Calculated properties

According to GAM, In$_{5}$Sn$_{2}$ intermetallic [C2/m] has a calculated E$_{gap}$ of 0.00 eV.

According to PBEsol, indium cobalt nickel selenide (InCo$_{4}$NiSe$_{8}$) [F-43m] has a density of 6.841 g/cm^3, a mean nearest-neighbor separation of 2.370 Å, a unit cell dimension a of 10.04 Å and a mean distance d$_{avg}$ of the 6 nearest atoms from the Co site of 2.366 Å.